DFT results

- rhombohedral Pt₃Te₂ (space group No. 155): DFT-PBEsol incompressibility 123 GPa
- tetragonal CuPt₄Ni₃ (space group No. 139): MACE-MPA-0 (machine-learned potential) lowest Γ-point phonon frequency excluding acoustic modes (imaginary reported as negative) 77.28 cm-1
- Cs3MnO4 (space group I-42m): PBEsol+U net magnetic moment μ 0.25 Bohr magnetons per atom
- orthorhombic BaEr₂CuO₅ (space group No. 71): PET-OMat-S (machine-learned potential) (remark: without LO-TO splitting) highest phonon wavenumber at q = 0 (without LO–TO splitting) 776 cm-1